BaPd3Ge (Imma), Au substitutional on Pd (AuPd) (site 2 of 2), 1 of 18 replaced | r²SCAN | DOS near EF (about ±0.4 eV): 0.401 states/eV per atom
B20 CrGe, (001) slab, d_slab = 4.7 Å | GGA-PBEsol | total magnetic moment per atom: 0.00 Bohr magnetons per atom